Within isotropic Eliashberg theory in PBEsol, LiBaSrPt3 [R3m] is found to have a T_c (isotropic Migdal–Eliashberg) of 0.3 K.

Within G₀W₀@r2SCAN, lithium aluminum disulfide (LiAlS2) [Pna2_1] is found to have an offset of the lowest direct bandgap above the fundamental bandgap in one-shot GW before excitonic corrections of 0.00 eV.